[r²SCAN] Sc2Rh2Zn [C2/c]: Bader volume averaged over Sc sites = 11.3 Å^3, Bader volume averaged over Rh sites = 23.8 Å^3, Bader volume averaged over Zn sites = 16.5 Å^3
[r²SCAN] Ag₃O [P2₁/m]: Bader volume averaged over Ag sites = 16.5 Å^3, Bader volume averaged over O sites = 10.8 Å^3
[r²SCAN+rVV10] ordered AlSb₀.₅As₀.₅ [P4̄m2]: Bader volume averaged over Al sites = 8.6 Å^3, Bader volume averaged over Sb sites = 46.1 Å^3, Bader volume averaged over As sites = 39.9 Å^3
[r²SCAN] Ir₂ZnGe [P4/mmm]: Bader volume averaged over Ir sites = 17.4 Å^3, Bader volume averaged over Zn sites = 9.8 Å^3, Bader volume averaged over Ge sites = 10.7 Å^3
[r²SCAN+U] AgCuF₃ [C2/m]: Bader volume averaged over Ag sites = 18.2 Å^3, Bader volume averaged over Cu sites = 8.9 Å^3, Bader volume averaged over F sites = 12.3 Å^3
[r²SCAN+rVV10] BiSnBS₄ [P2₁]: Bader volume averaged over Bi sites = 24.4 Å^3, Bader volume averaged over Sn sites = 24.5 Å^3, Bader volume averaged over B sites = 3.9 Å^3, Bader volume averaged over S sites = 27.5 Å^3
[r²SCAN] ScZrAg₄ [P4/mmm]: Bader volume averaged over Sc sites = 11.4 Å^3, Bader volume averaged over Zr sites = 15.4 Å^3, Bader volume averaged over Ag sites = 21.4 Å^3
[r²SCAN+rVV10] LiTl₃U₃Se₈ [R3̄m]: Bader volume averaged over Li sites = 4.2 Å^3, Bader volume averaged over Tl sites = 31.7 Å^3, Bader volume averaged over U sites = 20.8 Å^3, Bader volume averaged over Se sites = 35.3 Å^3
[r²SCAN+U] Ba₃Np₂VO₉ [Cc]: Bader volume averaged over Ba sites = 23.0 Å^3, Bader volume averaged over Np sites = 15.1 Å^3, Bader volume averaged over V sites = 8.2 Å^3, Bader volume averaged over O sites = 13.8 Å^3
[r²SCAN] Mg₂PdPt₅ [Pbam]: Bader volume averaged over Mg sites = 5.0 Å^3, Bader volume averaged over Pd sites = 16.6 Å^3, Bader volume averaged over Pt sites = 19.0 Å^3
[r²SCAN] TiRhGe [Pnma]: Bader volume averaged over Ti sites = 10.5 Å^3, Bader volume averaged over Rh sites = 18.3 Å^3, Bader volume averaged over Ge sites = 16.4 Å^3
[r²SCAN] LaRu4P3 [P4/mmm]: Bader volume averaged over La sites = 20.8 Å^3, Bader volume averaged over Ru sites = 15.7 Å^3, Bader volume averaged over P sites = 15.2 Å^3
[r²SCAN+rVV10] HgSiPH [P3m1]: Bader volume averaged over Hg sites = 34.1 Å^3, Bader volume averaged over Si sites = 8.2 Å^3, Bader volume averaged over P sites = 28.7 Å^3, Bader volume averaged over H sites = 11.9 Å^3
[r²SCAN] CrNi₆Pt₂ [C2/m]: Bader volume averaged over Cr sites = 9.3 Å^3, Bader volume averaged over Ni sites = 10.8 Å^3, Bader volume averaged over Pt sites = 17.1 Å^3
[r²SCAN] Mg2Pd4InSn [R-3m]: Bader volume averaged over Mg sites = 5.6 Å^3, Bader volume averaged over Pd sites = 21.5 Å^3, Bader volume averaged over In sites = 17.5 Å^3, Bader volume averaged over Sn sites = 18.8 Å^3
[r²SCAN] Ti₃CoRh₂ [P4/mmm]: Bader volume averaged over Ti sites = 9.7 Å^3, Bader volume averaged over Co sites = 16.7 Å^3, Bader volume averaged over Rh sites = 20.0 Å^3
[r²SCAN] Sc₈RuSn₂ [Immm]: Bader volume averaged over Sc sites = 14.8 Å^3, Bader volume averaged over Ru sites = 41.3 Å^3, Bader volume averaged over Sn sites = 42.5 Å^3
[r²SCAN+rVV10] Ba₁₄Sn₃As₁₂ [R3]: Bader volume averaged over Ba sites = 28.9 Å^3, Bader volume averaged over Sn sites = 28.0 Å^3, Bader volume averaged over As sites = 40.5 Å^3
[r²SCAN+U] Fe(SO₄)₂ [P1]: Bader volume averaged over Fe sites = 7.5 Å^3, Bader volume averaged over S sites = 3.5 Å^3, Bader volume averaged over O sites = 15.6 Å^3
[r²SCAN] YCo2Rh2B4 [P42mc]: Bader volume averaged over Y sites = 13.0 Å^3, Bader volume averaged over Co sites = 10.8 Å^3, Bader volume averaged over Rh sites = 14.6 Å^3, Bader volume averaged over B sites = 8.3 Å^3
[r²SCAN] Chevrel-phase NaMo₆Se₈: Bader volume averaged over Na sites = 10.2 Å^3, Bader volume averaged over Mo sites = 14.1 Å^3, Bader volume averaged over Se sites = 28.3 Å^3
[r²SCAN] La₈CoNiPt₂ [P2/m]: Bader volume averaged over La sites = 30.0 Å^3, Bader volume averaged over Co sites = 29.8 Å^3, Bader volume averaged over Ni sites = 32.0 Å^3, Bader volume averaged over Pt sites = 39.2 Å^3
[r²SCAN] PbHgTc₂O₈ [R3̄m]: Bader volume averaged over Pb sites = 21.6 Å^3, Bader volume averaged over Hg sites = 41.6 Å^3, Bader volume averaged over Tc sites = 11.1 Å^3, Bader volume averaged over O sites = 17.7 Å^3
[r²SCAN] Y₂RuSn [P4/mmm]: Bader volume averaged over Y sites = 16.1 Å^3, Bader volume averaged over Ru sites = 27.0 Å^3, Bader volume averaged over Sn sites = 34.2 Å^3